When a Cl atom (in Cl2H2O2V; bonded to V; accepting an H bond from O) of the adsorbed product of the step O-VOCl2* + H2O → O-VCl2(OH)2* (earlier: VOCl3 binds at O-H and loses Cl as HCl) on α-cristobalite SiO<sub>2</sub> (101) with silanol number α<sub>OH</sub> = 4.9 nm⁻² (single silanols) (areal coverage of 0.61 per square nanometer) is calculated with PBEsol ΔSCF on r2SCAN+rVV10 geometries (remark: its lab check passed, but had no case like this; the product may have lower forms), the Cl 2p3/2 binding energy (referenced to the vacuum level of the adsorbate-free surface, calibrated to one measured line) is 204.18 eV.